Calculated properties

Task: estimate the r2SCAN meta-GGA result for monoclinic Ba₈CuGa₂ (C2/m, No. 12).
Answer: volume per atom 43.4 Å^3/atom

Task: estimate the r2SCAN meta-GGA result for K3(B12H12)Br (R-3m).
Answer: compression modulus 18 GPa

Q: What does HSE06 hybrid DFT give for orthorhombic C₂₀H₃₀Br₂Th (Fmm2, No. 42)?
A: The theoretical bandgap energy is 4.03 eV.

Task: estimate the r2SCAN meta-GGA result for tetragonal MgRuSb (P4/nmm, No. 129).
Answer: Ru NQCC (absolute value) 8.74 MHz, highest nuclear quadrupole resonance frequency of ruthenium 2.62 MHz, EFG tensor eigenvalue Vzz for Sb -14.6 ×10²¹ V/m², EFG asymmetry (Sb) 0.00, Sb NQCC (absolute value) 191 MHz and highest nuclear quadrupole resonance frequency of antimony 57.4 MHz

Task: estimate the r2SCAN meta-GGA result for monoclinic ErKO₈S₂ (P2₁/c, No. 14) (remark: 4f levels left out).
Answer: theoretical smallest direct band-gap energy Eg,dir 6.79 eV

Q: What does r2SCAN meta-GGA give for monoclinic CuIn₃ (P2₁/m, No. 11)?
A: The Cu 3d orbital occupancy per atom is 9.7, the centroid of the occupied Cu 3d PDOS (EF = 0) is -3.46 eV, the In 5s orbital occupancy per atom is 1.2, the centroid of the occupied In 5s PDOS (EF = 0) is -5.08 eV, the In 5p orbital occupancy per atom is 1.9 and the centroid of the occupied In 5p PDOS (EF = 0) is -3.75 eV.

Task: estimate the r2SCAN+U result for tetragonal Fe₈O₂₃Sr₈.
Answer: elastic stiffness C11 301 GPa, elastic stiffness C12 81.4 GPa, elastic stiffness C13 98.5 GPa, elastic stiffness C33 252 GPa, elastic stiffness C44 95.9 GPa and elastic stiffness C66 64.2 GPa

Q: What does r2SCAN meta-GGA give for tetragonal Al₂BGdOs₂ (P4/mmm, No. 123)?
A: The Gd 5d orbital occupancy per atom is 2.1, the centroid of the occupied Gd 5d PDOS (EF = 0) is -2.76 eV, the Gd 4f orbital occupancy per atom is 7.1, the centroid of the occupied Gd 4f PDOS (EF = 0) is -5.36 eV, the Os 5d orbital occupancy per atom is 7.1 and the centroid of the occupied Os 5d PDOS (EF = 0) is -3.10 eV.

Q: What does r2SCAN meta-GGA give for orthorhombic Au₂MnZn₈ (Immm, No. 71)?
A: The formation energy from the elements is -0.14 eV/atom.

Task: estimate the r2SCAN meta-GGA result for tetragonal GeP.
Answer: g(EF) 0.20 per eV per atom

Q: What does r2SCAN meta-GGA give for monoclinic B₂CaS₄ (P2₁/c, No. 14)?
A: The CBM effective mass is 1.80 m0.

Q: What does r2SCAN meta-GGA give for monoclinic IrMg₁₇Zn₁₁ (Cm, No. 8)?
A: The nearest-neighbour Ir–Zn distance is 2.54 Å, the nearest-neighbour Zn–Zn distance is 2.58 Å, the nearest-neighbour Mg–Ir distance is 2.75 Å, the nearest-neighbour Mg–Zn distance is 2.76 Å and the nearest-neighbour Mg–Mg distance is 2.88 Å.

Q: What does r2SCAN meta-GGA give for orthorhombic Ag₂In₃Ti₃ (Immm, No. 71)?
A: The g(EF) is 0.44 per eV per atom.

Q: What does r2SCAN meta-GGA give for Y2CoGe2 (C2/m)?
A: The g(EF) is 0.54 per eV per atom.

Q: What does r2SCAN+rVV10 give for the 121Sb Mössbauer spectrum of BiSb3S6 (P21/m)?
A: The average isomer shift relative to InSb is -5.95 mm/s.

Task: estimate the r2SCAN meta-GGA result for rhombohedral Ga₃MnNi₄ (R3̄m, No. 166).
Answer: absorption cross section per particle volume (C_abs/V) for a small sphere immersed in water, 400 to 700 nm 20 μm²/μm³ and absorption cross section per particle volume (C_abs/V) for a small sphere immersed in water, 700 to 1350 nm 8.0 μm²/μm³